When an α-In2Se3-type monolayer of Ga2Se2Te (Se-Ga-Se-Ga-Te from the bottom) (the polar form is the one with its fourfold metal below, uniform polarization reversal at fixed lattice, at the transition state) is calculated with r²SCAN+rVV10 (remark: not checked against measurements), the shortest Ga-Se distance (Ga with 6 neighbors) is 2.45 Å, the longest Ga-Se distance (Ga with 6 neighbors) is 3.10 Å, the Ga-Se distance (Ga with 4 neighbors) is 2.31 Å, the shortest Ga-Te distance (Ga with 4 neighbors) is 2.61 Å and the longest Ga-Te distance (Ga with 4 neighbors) is 2.62 Å.